First-principles data

transition-state theory on rev-vdW-DF2//r2SCAN+rVV10 gives the reaction O-H* + BuCN → O-(BuCN·H)* (BuCN = pentanenitrile) on methylated amorphous SiO2 (a model of SiOCH), with 2.8 Si-CH3 and 1.4 OH per nm² (1.45 nm² cell, gas at 10 Pa) (remark: this method missed its lab check on sticking probabilities; one patch of a glass that a learned potential made; the slab may have a lower form) a Arrhenius activation energy of the reaction from the adsorbed state (250 °C) of 1.92 eV, a log10 of the rate constant of the reaction from the adsorbed state in s⁻¹ (250 °C) of -6.1, a log10 of the reverse rate constant in s⁻¹ (250 °C) of -2.3 and a log10 of the forward rate per site in s⁻¹, ignoring the reverse reaction (250 °C) of -12.1.

transition-state theory on r2SCAN+rVV10 gives the reaction Hf(NMe2)4 → C8H23HfN4* + H* (by C-H scission; Hf(NMe2)4 = tetrakis(dimethylamido)hafnium) at a full inhibitor layer of chlorotrimethylsilane (bound by SiMe3Cl → SiC3H9* + Cl*; 2.0 per nm²) on bare W(110) (1.48 nm² cell, gas at 10 Pa) (remark: not checked against measurements; the inhibitors move aside, over an unknown barrier; with estimated vibrations) a Arrhenius activation energy of the reaction from the adsorbed state (250 °C) of 0.74 eV, a log10 of the prefactor of the reaction from the adsorbed state in s⁻¹ (250 °C) of 8.5, a log10 of the rate constant of the reaction from the adsorbed state in s⁻¹ (250 °C) of 1.4 and a log10 of the reaction probability per collision (250 °C) of -9.6.

transition-state theory on r2SCAN+rVV10 predicts that the reaction N-H* + SiH(NMe2)3 → N-SiH(NMe2)2* + HNMe2 (SiH(NMe2)3 = tris(dimethylamino)silane) on a-Si₃N₄ surface bearing 4.3 NH₂ groups and 4.3 NH groups per nm² (1.16 nm² cell, gas at 10 Pa) (remark: this method missed its lab check on sticking probabilities; its edge-sharing tetrahedra may be unusually reactive; one patch of a glass that a learned potential made; the adsorbed and transition states count from slightly different forms of the surface; the slab has a lower form) has a Arrhenius activation energy of the reaction from the adsorbed state (250 °C) of 1.19 eV, a log10 of the prefactor of the reaction from the adsorbed state in s⁻¹ (250 °C) of 11.5 and a log10 of the rate constant of the reaction from the adsorbed state in s⁻¹ (250 °C) of 0.1.

transition-state theory on optB88-vdW//r2SCAN+rVV10 gives the reaction [C6H5N]H* + TaCl5 → [C6H5N]TaCl4* + HCl at a full inhibitor layer of aniline (bound by aniline → C6H6N* + ½ H2; 2.6 per nm²) on bare Mo(110) surface (1.54 nm² cell, gas at 10 Pa) (remark: not checked against measurements; with estimated vibrations) a Arrhenius activation energy of the reaction from the adsorbed state (400 °C) of 1.05 eV, a log10 of the rate constant of the reaction from the adsorbed state in s⁻¹ (400 °C) of 5.4, a log10 of the reverse rate constant in s⁻¹ (400 °C) of 8.4, a Arrhenius activation energy of desorption of the gaseous product (400 °C) of 0.42 eV, a log10 of the rate constant of desorption of the gaseous product in s⁻¹ (400 °C) of 12.1 and a log10 of the reaction probability per collision (400 °C) of -5.6.

transition-state theory on optB88-vdW//r2SCAN+rVV10 gives the reaction Hf(NMe2)4 → HfC8H24N4(H)* (in which the surface's O-H bond parts, with what it took from the surface in brackets; Hf(NMe2)4 = tetrakis(dimethylamido)hafnium) at a full inhibitor layer of chlorotrimethylsilane (bound by SiMe3Cl + H* → SiC3H9* + HCl; 2.5 per nm²) on amorphous HfO₂ with 6.7 OH/nm² (1.19 nm² cell, gas at 10 Pa) (remark: not checked against measurements; one patch of a glass that a learned potential made; with estimated vibrations) a Arrhenius activation energy of the reaction from the adsorbed state (250 °C) of 0.38 eV, a log10 of the rate constant of the reaction from the adsorbed state in s⁻¹ (250 °C) of 7.2 and a log10 of the forward rate per site in s⁻¹, ignoring the reverse reaction (250 °C) of 0.3.

transition-state theory on rev-vdW-DF2//r2SCAN+rVV10 gives the reaction O-H* + MoO2Cl2 → O-MoO2Cl* + HCl at a full inhibitor layer of butyl(dimethylamino)dimethylsilane (bound by SiMe2(nBu)(NMe2) + H* → SiC6H15* + C2H7N; 2.7 per nm²), less one molecule per cell, on amorphous Al₂O₃ with 7.2 OH/nm² (1.11 nm² cell, gas at 10 Pa) (remark: not checked against measurements; one patch of a glass that a learned potential made; the reference layer relaxed to a lower form; the slab has a lower form; with estimated vibrations) a Arrhenius activation energy of the reaction from the adsorbed state (400 °C) of 0.85 eV, a log10 of the rate constant of the reaction from the adsorbed state in s⁻¹ (400 °C) of 6.9, a log10 of the reverse rate constant in s⁻¹ (400 °C) of 9.0 and a log10 of the reaction probability per collision (400 °C) of -6.0.

transition-state theory on optB88-vdW//r2SCAN+rVV10 gives the reaction C5HF6O2* + H2O → Hhfac + OH* at a full inhibitor layer of hexafluoroacetylacetone (enol) (bound by Hhfac → C5HO2F6* + ½ H2; 2.5 per nm²) on bare Ru(0001) surface (1.57 nm² cell, gas at 10 Pa) (remark: r2SCAN+rVV10 missed its lab check on layers' densities and losses; includes a rearrangement of the surface) a Arrhenius activation energy of the reaction from the adsorbed state (250 °C) of 0.77 eV and a log10 of the rate constant of the reaction from the adsorbed state in s⁻¹ (250 °C) of 5.3.

transition-state theory on rev-vdW-DF2//r2SCAN+rVV10 predicts that the reaction [C4H9S]* + Ru(EtCp)2 → EtCp* + [C4H9S]Ru(EtCp) (Ru(EtCp)2 = bis(ethylcyclopentadienyl)ruthenium) at a full inhibitor layer of butanethiol (bound by BuSH + OH* → C4H9S* + H2O; 5.6 per nm²) on Cu₂O(100) slab with 5.6 bridge-bonded OH per nm² (native Cu oxide model) (1.43 nm² cell, gas at 10 Pa) (remark: not checked against measurements; a surface atom is drawn up, over an unknown barrier; an inhibitor lifts off the surface, over an unknown barrier; crowded by its periodic images; from a constrained structure, not a true saddle; with estimated vibrations) has a Arrhenius activation energy of the reaction from the adsorbed state (250 °C) of 6.06 eV and a log10 of the rate constant of the reaction from the adsorbed state in s⁻¹ (250 °C) of -44.3.

transition-state theory on optB88-vdW//r2SCAN+rVV10 predicts that the reaction benzaldehyde → C7H5O* + H* (by C-H scission) on bare Cu(111) (0.88 nm² cell, gas at 10 Pa) (remark: r2SCAN+rVV10 missed its lab check on sticking probabilities) has a Arrhenius activation energy of the reaction from the adsorbed state (250 °C) of 0.65 eV, a log10 of the rate constant of the reaction from the adsorbed state in s⁻¹ (250 °C) of 7.8, a log10 of the reverse rate constant in s⁻¹ (250 °C) of 10.0 and a log10 of the reaction probability per collision (250 °C) of -6.5.

transition-state theory on rev-vdW-DF2//r2SCAN+rVV10 gives the reaction SiH3(nBu) → SiH2(nBu)* + H* (SiH3(nBu) = butylsilane) on clean TiN(100) surface (1.16 nm² cell, gas at 10 Pa) (remark: this method missed its lab check on sticking probabilities) a Arrhenius activation energy of the reaction from the adsorbed state (250 °C) of 0.95 eV, a log10 of the rate constant of the reaction from the adsorbed state in s⁻¹ (250 °C) of 5.3, a log10 of the reverse rate constant in s⁻¹ (250 °C) of 9.3 and a log10 of the reaction probability per collision (250 °C) of -5.9.